Relaxed structures from a DFT study of C on P's site at the Ga core of the 30° Shockley partial in GaP (F-43m)

They can include metastable forms and reference structures, such as a clean host or a free molecule. Learned potentials proposed many of the starting structures, and made any amorphous part.

The defect in the dipole's cell (CGa288P287, charge +2, net moment 1 μB), relaxed in r2SCAN:
576
Lattice="20.6184 -18.908 0.9328 19.5518 18.908 -0.8187 0 0 15.4207" pbc="T T T"
P 12.014 9.039 -0.34
Ga 27.628 9.821 -0.273
P 16.535 5.897 -0.171
Ga 25.443 6.68 -0.179
P 18.739 9.035 -0.158
P 25.414 9.032 -0.197
Ga 14.257 9.822 -0.228
Ga 20.967 9.816 -0.151
P 14.279 12.196 -0.212
P 21.08 2.744 -0.051
Ga 16.602 3.54 -0.103
Ga 23.291 3.535 -0.071
Ga 30.009 3.565 -0.074
P 23.229 5.89 -0.133
Ga 18.766 6.676 -0.138
P 20.967 12.176 -0.124
Ga 16.524 12.972 -0.138
Ga 23.189 12.958 -0.149
P 16.577 15.34 -0.063
P 23.208 15.317 -0.081
Ga 18.824 16.135 -0.034
P 12.474 -0.443 0.143
P 18.982 -0.397 0.078
Ga 14.631 0.396 0.059
Ga 21.197 0.388 0.071
Ga 19.109 -2.754 0.182
Ga 12.496 -2.808 0.277
Ga 25.842 -2.753 0.26
P 28.166 -6.679 0.398
Ga 10.318 -6.057 0.448
P 30.415 -3.462 0.403
Ga 30.402 -5.862 0.491
P 10.348 -3.744 0.454
P 8.074 -6.746 0.569
Ga 5.862 -2.795 0.682
Ga 32.665 -2.712 0.776
P 5.9 -0.417 0.817
Ga 3.751 0.42 0.918
P 39.602 -0.402 1.043
P 32.866 -0.321 1.08
Ga 37.399 0.412 1.09
P 4.052 2.769 1.147
Ga 6.326 3.536 1.215
P 6.382 5.899 1.319
Ga 32.901 3.572 1.426
Ga 30.98 0.978 1.533
P 33.178 5.925 1.459
Ga 8.637 6.651 1.503
P 9.211 -0.604 1.613
P 10.986 2.694 1.626
C 30.992 2.921 1.573
Ga 28.781 6.724 1.622
P 28.753 9.067 1.636
Ga 10.892 9.844 1.563
Ga 13.215 3.526 1.737
P 13.162 5.889 1.662
P 26.571 5.908 1.736
Ga 15.4 6.676 1.74
P 15.384 9.042 1.713
Ga 24.301 9.813 1.739
P 17.731 2.748 1.85
Ga 26.606 3.551 1.796
P 19.887 5.89 1.799
Ga 22.109 6.674 1.792
P 22.081 9.031 1.774
Ga 17.62 9.821 1.765
P 17.633 12.185 1.79
P 24.295 12.169 1.762
Ga 19.866 12.969 1.812
P 24.412 2.748 1.863
Ga 19.954 3.533 1.863
P 19.911 15.332 1.885
Ga 22.141 16.129 1.873
P 15.66 -0.399 2.039
P 22.347 -0.404 2.003
P 29.077 -0.305 2.013
Ga 11.304 0.37 1.996
Ga 17.871 0.394 2.003
Ga 24.555 0.395 1.986
P 17.992 -16.134 2.098
Ga 20.226 -15.339 2.073
P 20.242 -3.544 2.117
Ga 15.783 -2.757 2.137
Ga 22.465 -2.761 2.127
P 20.293 -12.979 2.155
Ga 15.844 -12.198 2.206
Ga 22.528 -12.195 2.17
P 15.86 -9.837 2.237
P 22.554 -9.83 2.202
Ga 18.083 -9.048 2.199
Ga 24.792 -9.049 2.25
P 18.069 -6.688 2.187
P 24.794 -6.678 2.229
Ga 20.293 -5.904 2.176
P 13.577 -3.559 2.222
P 27.016 -3.506 2.223
Ga 13.617 -5.917 2.26
Ga 27.032 -5.887 2.301
Ga 9.19 -2.892 2.305
Ga 29.259 -2.69 2.276
P 29.277 -9.873 2.397
Ga 11.422 -9.067 2.367
P 11.408 -6.721 2.395
P 31.528 -6.676 2.45
Ga 6.96 -5.966 2.509
Ga 33.775 -5.91 2.633
P 6.974 -3.614 2.557
Ga 7.208 0.386 2.625
P 33.814 -3.529 2.697
Ga 36.082 -2.769 2.798
P 2.715 -0.409 2.848
Ga 0.517 0.406 2.895
P 36.244 -0.398 2.99
Ga 34.072 0.472 3.029
P 7.496 2.704 3.131
Ga 30.011 3.56 3.243
P 34.184 2.817 3.262
Ga 32.098 6.73 3.395
Ga 9.778 3.437 3.479
P 9.773 5.829 3.462
P 29.902 5.913 3.505
P 12.014 9.037 3.516
Ga 12.012 6.655 3.565
Ga 14.254 9.826 3.626
Ga 27.638 9.829 3.577
P 14.271 12.202 3.64
P 14.354 2.741 3.707
P 27.79 2.803 3.693
P 16.529 5.89 3.684
P 23.235 5.893 3.719
Ga 18.762 6.673 3.717
Ga 25.448 6.687 3.662
P 18.74 9.035 3.696
P 25.42 9.041 3.656
Ga 20.969 9.819 3.704
P 20.978 12.182 3.729
Ga 16.517 12.972 3.716
Ga 23.204 12.968 3.705
P 21.084 2.745 3.802
Ga 16.592 3.53 3.756
Ga 23.293 3.537 3.781
P 16.563 15.338 3.79
P 23.252 15.333 3.77
Ga 18.807 16.132 3.821
P 19.018 -0.4 3.924
P 25.676 -0.4 3.942
Ga 14.48 0.39 3.936
Ga 21.224 0.39 3.915
Ga 27.845 0.468 3.877
P 21.32 -16.138 3.994
Ga 16.873 -15.326 4.023
Ga 23.565 -15.343 4.012
Ga 19.121 -2.758 4.035
P 12.235 -0.419 4.04
P 16.955 -12.972 4.118
P 23.636 -12.983 4.1
Ga 19.183 -12.188 4.089
P 19.2 -9.828 4.123
Ga 21.43 -9.046 4.125
P 21.418 -6.685 4.112
Ga 16.957 -5.904 4.116
Ga 23.65 -5.907 4.141
P 16.908 -3.547 4.06
P 23.607 -3.543 4.075
Ga 12.443 -2.772 4.136
Ga 25.836 -2.758 4.114
Ga 25.881 -12.208 4.168
P 25.913 -9.839 4.19
Ga 14.761 -9.049 4.175
P 14.742 -6.696 4.171
P 12.548 -9.842 4.259
Ga 28.156 -9.063 4.298
P 28.167 -6.679 4.255
Ga 10.263 -5.9 4.311
Ga 30.405 -5.87 4.347
P 10.223 -3.51 4.323
P 30.427 -3.47 4.271
P 8.066 -6.726 4.424
Ga 5.934 -2.795 4.531
Ga 32.697 -2.768 4.638
P 6.176 -0.427 4.627
Ga 3.928 0.393 4.739
P 32.942 -0.397 4.943
P 39.545 -0.404 4.902
Ga 37.348 0.415 4.948
P 4.082 2.756 4.991
Ga 6.343 3.524 5.056
P 6.391 5.892 5.162
Ga 33.198 3.632 5.257
P 33.203 5.971 5.316
Ga 30.972 0.652 5.433
P 30.966 2.927 5.38
Ga 8.641 6.65 5.351
Ga 10.892 9.843 5.419
P 10.945 2.669 5.506
P 13.151 5.872 5.521
Ga 28.781 6.687 5.451
P 28.759 9.041 5.476
Ga 13.196 3.502 5.602
Ga 26.633 3.564 5.618
P 26.567 5.911 5.585
Ga 15.393 6.667 5.595
Ga 22.111 6.672 5.644
P 15.38 9.035 5.564
P 22.079 9.029 5.628
Ga 17.619 9.816 5.618
Ga 24.299 9.808 5.592
P 17.634 12.182 5.64
P 24.29 12.162 5.622
P 17.735 2.748 5.701
P 24.431 2.751 5.707
Ga 19.956 3.532 5.715
P 19.889 5.89 5.652
Ga 19.868 12.968 5.662
P 19.915 15.332 5.728
Ga 22.146 16.134 5.712
P 15.679 -0.405 5.836
Ga 17.884 0.393 5.823
Ga 24.538 0.398 5.847
P 17.966 -16.131 5.939
Ga 20.208 -15.338 5.924
P 22.335 -0.402 5.864
P 28.983 -0.388 5.866
P 20.285 -12.98 6.009
Ga 22.52 -12.193 6.026
P 18.071 -6.681 6.047
Ga 20.295 -5.901 6.034
P 13.58 -3.566 6.043
P 20.242 -3.541 5.976
Ga 15.784 -2.762 5.975
Ga 22.464 -2.76 5.983
Ga 11.179 0.361 6.045
Ga 15.871 -12.168 6.064
P 15.871 -9.817 6.098
P 22.547 -9.832 6.057
Ga 24.785 -9.056 6.107
Ga 18.093 -9.038 6.057
P 24.783 -6.689 6.084
Ga 13.62 -5.924 6.099
P 26.99 -3.537 6.08
Ga 29.23 -2.752 6.143
P 29.278 -9.874 6.25
Ga 11.422 -9.077 6.184
P 11.41 -6.731 6.185
Ga 27.02 -5.909 6.159
P 31.528 -6.679 6.309
Ga 6.954 -5.977 6.375
Ga 9.158 -2.889 6.373
Ga 33.777 -5.919 6.499
P 6.95 -3.63 6.451
P 33.819 -3.543 6.578
P 2.743 -0.402 6.636
Ga 36.084 -2.774 6.662
Ga 0.538 0.406 6.699
Ga 7.079 0.403 6.678
P 36.234 -0.402 6.868
Ga 34.053 0.457 6.95
P 7.457 2.732 7.008
P 9.155 -0.598 7.059
P 34.233 2.803 7.168
Ga 9.755 3.457 7.348
P 9.764 5.84 7.319
Ga 32.101 6.747 7.267
Ga 29.865 3.634 7.386
P 29.883 5.97 7.391
Ga 12.009 6.656 7.42
P 12.014 9.037 7.371
Ga 27.634 9.807 7.42
P 16.536 5.897 7.539
Ga 25.444 6.678 7.521
P 25.416 9.03 7.51
Ga 14.258 9.818 7.481
P 14.281 12.19 7.497
P 14.379 2.74 7.561
P 27.708 2.782 7.575
Ga 16.604 3.54 7.608
Ga 23.3 3.534 7.631
P 23.231 5.889 7.573
Ga 18.767 6.675 7.572
P 18.739 9.035 7.551
Ga 20.967 9.815 7.559
P 20.967 12.175 7.585
Ga 16.526 12.967 7.57
Ga 23.189 12.957 7.561
P 16.583 15.333 7.642
P 23.207 15.317 7.628
P 21.086 2.744 7.654
Ga 18.828 16.133 7.673
P 21.323 -16.138 7.834
P 18.982 -0.397 7.784
P 25.659 -0.405 7.794
Ga 14.632 0.395 7.769
Ga 21.197 0.388 7.773
Ga 27.836 0.443 7.759
Ga 16.911 -15.329 7.902
Ga 23.571 -15.347 7.853
P 23.638 -12.987 7.946
Ga 19.188 -12.188 7.948
P 16.892 -3.539 7.917
P 23.599 -3.548 7.931
Ga 19.109 -2.754 7.89
P 12.475 -0.444 7.853
P 16.961 -12.972 7.977
Ga 25.885 -12.219 8.017
P 19.203 -9.829 7.979
P 25.913 -9.848 8.044
Ga 14.754 -9.038 8.034
Ga 21.431 -9.048 7.983
P 14.728 -6.684 8.03
P 21.418 -6.687 7.968
Ga 16.948 -5.898 7.973
Ga 23.647 -5.911 7.997
Ga 12.496 -2.809 7.987
Ga 25.826 -2.764 7.972
P 12.531 -9.813 8.116
P 28.164 -6.686 8.112
P 30.423 -3.476 8.134
Ga 28.156 -9.07 8.154
Ga 10.319 -6.06 8.156
Ga 30.403 -5.873 8.207
P 10.348 -3.746 8.163
P 8.077 -6.756 8.271
Ga 5.862 -2.797 8.392
Ga 32.692 -2.74 8.507
P 5.899 -0.419 8.525
Ga 3.75 0.42 8.624
P 39.613 -0.405 8.743
Ga 37.413 0.408 8.789
P 32.886 -0.371 8.851
P 4.048 2.768 8.855
Ga 6.323 3.535 8.925
P 6.38 5.897 9.029
Ga 33.187 3.64 9.134
P 33.207 5.975 9.176
Ga 8.636 6.648 9.213
P 9.21 -0.605 9.323
P 10.986 2.693 9.336
P 30.967 2.926 9.34
Ga 28.759 6.735 9.333
P 28.75 9.074 9.343
Ga 10.892 9.839 9.275
Ga 13.215 3.525 9.448
P 13.163 5.888 9.373
P 26.562 5.911 9.448
P 15.384 9.04 9.424
Ga 24.304 9.811 9.448
Ga 26.602 3.56 9.517
P 19.891 5.889 9.509
Ga 15.401 6.675 9.451
Ga 22.114 6.671 9.502
P 22.083 9.029 9.484
Ga 17.621 9.819 9.475
P 17.633 12.183 9.501
P 24.296 12.166 9.471
Ga 19.866 12.968 9.522
P 17.737 2.749 9.56
P 24.409 2.748 9.574
Ga 19.962 3.532 9.574
P 19.911 15.331 9.595
Ga 22.141 16.128 9.583
P 15.663 -0.398 9.749
P 22.327 -0.405 9.713
P 28.924 -0.397 9.718
Ga 11.304 0.369 9.706
Ga 17.875 0.394 9.713
Ga 24.526 0.393 9.701
Ga 30.974 0.651 9.74
P 18.003 -16.137 9.806
Ga 20.233 -15.341 9.782
P 20.238 -3.543 9.827
Ga 15.785 -2.756 9.847
Ga 22.459 -2.763 9.838
P 20.294 -12.982 9.865
Ga 15.876 -12.166 9.921
Ga 22.528 -12.199 9.88
P 15.872 -9.816 9.949
P 22.549 -9.836 9.913
Ga 18.094 -9.037 9.91
P 18.071 -6.681 9.898
P 24.779 -6.694 9.94
Ga 20.294 -5.901 9.887
P 13.578 -3.558 9.932
P 26.978 -3.544 9.936
Ga 24.785 -9.06 9.96
Ga 13.617 -5.916 9.971
Ga 27.014 -5.914 10.013
Ga 9.19 -2.893 10.014
Ga 29.212 -2.748 9.996
P 29.277 -9.877 10.108
Ga 11.424 -9.068 10.078
P 11.408 -6.721 10.105
P 31.531 -6.683 10.164
Ga 6.963 -5.974 10.216
Ga 33.783 -5.927 10.349
P 6.975 -3.62 10.265
Ga 7.205 0.385 10.335
P 33.835 -3.556 10.418
Ga 36.102 -2.781 10.511
P 2.719 -0.41 10.556
Ga 0.523 0.406 10.601
P 36.317 -0.416 10.701
Ga 34.148 0.412 10.756
P 7.494 2.704 10.841
P 34.254 2.778 11.013
Ga 32.106 6.736 11.132
Ga 9.777 3.437 11.189
P 9.773 5.828 11.172
P 12.014 9.035 11.228
Ga 29.868 3.702 11.304
P 29.87 6.017 11.258
Ga 12.012 6.653 11.276
Ga 14.256 9.821 11.34
Ga 27.639 9.826 11.295
P 14.356 2.741 11.417
P 27.722 2.773 11.441
P 16.531 5.89 11.395
P 23.236 5.892 11.433
Ga 18.764 6.672 11.428
Ga 25.448 6.687 11.385
P 18.741 9.034 11.406
P 25.421 9.04 11.369
Ga 20.97 9.818 11.414
P 14.275 12.194 11.358
P 20.978 12.181 11.439
Ga 16.52 12.967 11.43
Ga 23.205 12.968 11.415
P 21.092 2.746 11.517
Ga 16.594 3.529 11.466
Ga 23.304 3.536 11.504
P 16.57 15.331 11.508
P 23.251 15.333 11.481
Ga 18.812 16.13 11.535
P 19.017 -0.399 11.639
Ga 14.482 0.39 11.647
Ga 21.223 0.391 11.634
Ga 27.797 0.412 11.626
P 21.319 -16.138 11.708
Ga 23.564 -15.344 11.724
Ga 19.122 -2.756 11.747
P 12.236 -0.418 11.75
P 25.624 -0.409 11.658
Ga 16.917 -15.331 11.756
P 16.965 -12.972 11.832
P 23.636 -12.984 11.812
Ga 19.19 -12.188 11.802
P 19.202 -9.828 11.834
Ga 21.43 -9.048 11.837
P 21.414 -6.687 11.823
Ga 16.959 -5.901 11.828
P 23.593 -3.551 11.787
P 16.909 -3.545 11.772
Ga 12.443 -2.771 11.847
Ga 25.817 -2.765 11.829
Ga 25.881 -12.209 11.88
P 25.912 -9.841 11.901
Ga 14.765 -9.042 11.89
P 14.743 -6.691 11.883
Ga 23.644 -5.913 11.853
P 12.55 -9.836 11.973
Ga 28.156 -9.064 12.01
P 28.168 -6.682 11.965
Ga 10.263 -5.899 12.022
P 10.223 -3.51 12.033
P 30.433 -3.47 11.977
P 8.067 -6.728 12.136
Ga 30.407 -5.867 12.057
Ga 5.934 -2.798 12.24
Ga 32.714 -2.76 12.34
P 6.175 -0.428 12.337
Ga 3.927 0.393 12.451
P 39.571 -0.408 12.616
P 33.02 -0.407 12.665
Ga 37.384 0.413 12.666
Ga 30.979 0.661 12.674
P 4.082 2.756 12.703
Ga 6.343 3.524 12.766
P 6.391 5.892 12.873
Ga 33.195 3.624 12.972
P 33.208 5.968 13.037
Ga 8.642 6.651 13.061
Ga 10.892 9.846 13.129
P 10.944 2.669 13.216
P 30.984 2.911 13.207
P 13.152 5.872 13.232
Ga 28.769 6.714 13.225
P 28.754 9.061 13.212
Ga 13.196 3.502 13.312
P 26.564 5.911 13.309
Ga 15.394 6.666 13.306
P 15.381 9.034 13.278
P 22.08 9.029 13.34
Ga 17.62 9.816 13.33
Ga 24.3 9.809 13.306
P 24.29 12.163 13.333
P 17.736 2.748 13.412
P 24.433 2.752 13.442
Ga 19.956 3.533 13.427
Ga 26.638 3.561 13.381
P 19.89 5.89 13.363
Ga 22.111 6.672 13.357
P 17.635 12.181 13.355
Ga 19.868 12.968 13.374
P 19.916 15.332 13.443
Ga 22.147 16.134 13.425
P 15.679 -0.404 13.548
P 29.045 -0.354 13.531
Ga 17.884 0.393 13.537
Ga 20.213 -15.338 13.648
P 22.333 -0.402 13.586
Ga 24.537 0.398 13.578
P 17.977 -16.132 13.68
P 20.289 -12.979 13.723
Ga 22.522 -12.192 13.738
Ga 20.295 -5.9 13.746
P 20.242 -3.541 13.69
Ga 15.785 -2.761 13.687
Ga 22.464 -2.76 13.698
Ga 15.872 -12.168 13.776
P 15.873 -9.816 13.809
P 22.549 -9.83 13.769
Ga 24.787 -9.054 13.817
Ga 18.094 -9.037 13.768
P 18.072 -6.68 13.759
P 24.785 -6.687 13.795
Ga 13.62 -5.922 13.811
P 13.58 -3.565 13.754
P 26.993 -3.529 13.784
Ga 29.225 -2.712 13.826
Ga 11.178 0.361 13.755
Ga 11.421 -9.071 13.9
P 11.41 -6.726 13.897
Ga 27.021 -5.902 13.865
P 29.279 -9.873 13.961
P 31.529 -6.675 14.019
Ga 6.954 -5.977 14.087
Ga 9.158 -2.889 14.083
Ga 33.777 -5.913 14.212
P 6.95 -3.629 14.161
P 33.819 -3.536 14.29
Ga 36.085 -2.768 14.373
P 2.745 -0.402 14.353
Ga 0.541 0.406 14.42
Ga 7.078 0.403 14.389
P 36.262 -0.4 14.575
Ga 34.09 0.474 14.636
P 7.458 2.732 14.718
P 9.155 -0.597 14.769
P 34.185 2.812 14.915
P 9.765 5.841 15.03
Ga 32.092 6.751 14.989
Ga 9.755 3.457 15.058
P 29.9 5.924 15.121
Ga 12.009 6.658 15.131
P 14.377 2.741 15.271
P 27.775 2.799 15.314
P 25.708 -0.395 15.505
Ga 27.897 0.461 15.453
P 21.329 -16.138 15.554
Ga 16.87 -15.33 15.629
Ga 23.574 -15.346 15.568
P 16.892 -3.54 15.629
P 23.612 -3.541 15.642
P 16.958 -12.975 15.689
P 23.64 -12.985 15.659
Ga 19.184 -12.189 15.66
Ga 25.887 -12.216 15.728
P 19.203 -9.829 15.691
Ga 14.753 -9.04 15.745
Ga 21.432 -9.046 15.694
P 14.729 -6.685 15.741
P 21.422 -6.684 15.679
Ga 16.948 -5.899 15.684
Ga 23.653 -5.904 15.708
P 12.531 -9.81 15.826
P 25.915 -9.844 15.754
Ga 28.157 -9.064 15.864
